[r2SCAN+rVV10] NiC2N2SeS in Cm, +3% uniaxial strain along [010], other dimensions held: net magnetic moment μ = 0.3 μB/atom
[GGA-PBEsol] hexagonal Cu1 Ge2 Mg4 Pt1 in P-6m2, no. 187 (remark: without LO-TO splitting): top zone-centre optical mode = 317 cm-1
[GGA-PBEsol] trigonal Br6 Ga1 Rb1 Zn1 in P312, no. 149, on the lattice of RbZnInBr6 (remark: without LO-TO splitting): top zone-centre optical mode = 203 cm-1
[r²SCAN] tetragonal La1 Sn2 Zn1 in P4/nmm, no. 129: bulk modulus B = 59 GPa